Computed values

[DFT-r2SCAN] tetragonal Ta8N (space group P42/mnm, tetragonal): c33 = 320.7 GPa, c44 = 90.06 GPa, ν (Hill average) = 0.337, longitudinal sound speed in the polycrystalline material = 4.545 km/s, transverse wave speed cT in a polycrystalline solid = 2.251 km/s, Debye temperature from elastic constants = 294.8 K
[DFT-HSE06] hexagonal HgZnTe2 (space group P63mc, hexagonal): computed Eg = 0.60 eV